* bare α-Al2O3(0001) slab, ordered monolayer of the sulfonic acid C8H18O3S (R-SO3H → RSO3* + H*, R = octyl, H* on a surface anion), surface density 3.41 molecules per nm², 2 in each cell: r2SCAN+rVV10 on rev-vdW-DF2 geometries (remark: this kind of calculation missed its lab check; such changes were mostly too negative) coating-induced vacuum level shift without band bending 0.04 eV
* clean Cu(100), ordered monolayer of the phosphonic acid C12H27O3P (R-PO(OH)2 → RPO3* + H2, R = dodecyl), surface density 3.94 molecules per nm², 1 in each cell: optB88-vdW on rev-vdW-DF2 geometries (remark: this kind of calculation missed its lab check; such changes were mostly too negative; noisy by about 0.05 eV) work function shift ΔΦ on coating 0.00 eV
* clean monoclinic HfO2(-111), ordered monolayer of the amine C4H11N (R-NH2 → RNH2*, R = butyl), surface density 4.58 molecules per nm², 2 in each cell: BEEF-vdW on rev-vdW-DF2 geometries (remark: this kind of calculation missed its lab check; such changes were mostly too negative) coating-induced vacuum level shift without band bending -2.63 eV
* clean Cu2O(111) surface, ordered monolayer of the alcohol C4H10O (R-OH → RO* + H*, R = butyl, H* on a surface anion), surface density 3.23 molecules per nm², 1 in each cell: r2SCAN+rVV10 on rev-vdW-DF2 geometries (remark: this kind of calculation missed its lab check; such changes were mostly too negative; a non-stoichiometric surface may be more stable; protons moved, so the layer isn't quite the equation's product; includes a rearrangement of the surface) coating-induced vacuum level shift without band bending -1.93 eV